Simulation summary

| Crystal | Symmetry | System | Functional | min[E<sub>CB2</sub>(k) − E<sub>CB1</sub>(k)] near the conduction band edge (HSE06, no SOC, up to 5 eV) [eV] |
|---|---|---|---|---|
| layered perovskite strontium pyroniobate | Cmc2<sub>1</sub> | carriers: electrons | HSE | 0.11 |